Computed values

r²SCAN+rVV10 on r²SCAN geometries predicts that an interstitial Ir atom in normal-density a-SiO₂ generated by bond switching (defect charge +3, E_F at mid-gap, mean over cells (lowest-energy site in each)) (remark: not checked against measurements; the glass is a bond-switching model) has an insertion energy relative to bulk Ir of 11.75 eV and a solution energy with a gas-phase Ir atom as reference of 4.17 eV.